* a-InGaZnO4, O atom (of a hydroxyl; neighbours In at 2.10 Å (which has 5 O), Ga at 2.22 Å (5 O), In at 2.28 Å (7 O); H at 1.011 Å; 1.01 Å from the defect) at interstitial H (charge -1; as a hydroxyl; nearest metals In at 2.4 Å, Zn at 2.5 Å, Ga at 2.6 Å, Zn at 2.9 Å and In at 3.0 Å): r²SCAN ΔSCF (remark: a learned potential made the glass; the structure isn't a minimum in HSE06; it may ionize in a larger cell; metals trap two of the electrons, and in HSE06 such forms are almost never as stable as charge +1; without the cell's charged background, about 0.2 eV higher per unit of positive charge) O 1s core-level binding energy shift relative to the O average in the defect-free film 0.52 eV